r2SCAN+rVV10 predicts that Ta2PdO7 in C2221, orthorhombic has a volume of 11.4 Å³/atom.

r2SCAN+U gives NiCu4O5 in C2/c, monoclinic a density of 6.59 g/cm³.

r2SCAN+rVV10 gives Mg4BAsSe4 in Pca21 (no spin) a computed least direct gap of 0.89 eV.

DFT-HSE06 gives CaMg2Se3 in I4/mmm a computed least direct gap of 3.00 eV and a computed band gap with spin-orbit coupling of 2.85 eV.

DFT-r2SCAN predicts that Zr3Ti2Mn3 in R3m (no spin) has a volume of 16.6 Å³/atom.

DFT-r2SCAN predicts that Rh7Y4Ge6 in Im-3m, cubic has a density of 8.60 g/cm³, an energy above competing phases of -33 meV/atom, a cohesive energy of 5.58 eV/atom and a states at Fermi level of 0.51 per eV per atom.

DFT-r2SCAN gives Cu3Au-type SnNi3 an excess of the states just below the Fermi level over those just above of 69 % and a density of states on the side that has fewer of 0.23 per eV per atom.

DFT-r2SCAN predicts that Ni4CoZr in P63mc, hexagonal has a volume of 12.4 Å³/atom.